Simulation summary

transition-state theory on rev-vdW-DF2//r2SCAN+rVV10 gives bis(2,4-dimethylpentadienyl)ruthenium adsorbed on a full inhibitor layer of (dimethylamino)trimethylsilane (bound by SiMe3(NMe2) + H* → SiC3H9* + C2H7N; 2.8 per nm²), less one molecule per cell, on amorphous SiO2 with 4.1 OH per nm² (1.45 nm² cell, gas at 10 Pa) (remark: not checked against measurements; one patch of a glass that a learned potential made; the slab has a lower form; with estimated vibrations) a log₁₀ of the equilibrium fractional surface coverage of the undissociated molecule at 250 °C, reactions excluded of -9.3.

r2SCAN+rVV10 predicts that the reaction O-H* + Hf(NMe2)4 → O-Hf(NMe2)3* + HNMe2 (Hf(NMe2)4 = tetrakis(dimethylamido)hafnium) at a full inhibitor layer of aniline (bound by aniline + OH* → C6H6N* + H2O; 4.3 per nm²) on amorphous InGaZnO4 film surface with an areal OH density of 6.9/nm² (1.16 nm² supercell) (remark: may be too low, as electrons probably enter the slab's coarsely sampled conduction band; one patch of a glass that a learned potential made; the slab has a lower form) has a q_B(reacting O, TS) from Bader charge analysis of -1.29 e, a q_B(reacting H, TS) from Bader charge analysis of 0.53 e, a q_B(reacting Hf, TS) from Bader charge analysis of 2.50 e and a q_B(reacting N, TS) from Bader charge analysis of -1.21 e.